LaCl3 (10-10), reaction La(OCH3)* + 2 Cl* → La vacancy + LaCl2(OCH3)(g) at a top La atom (originally bonded to 8 Cl), 1.96 nm² cell by rev-vdW-DF2//r²SCAN+rVV10 (remark: not checked against measurements) => desorption energy (E_des) of the etch product 4.40 eV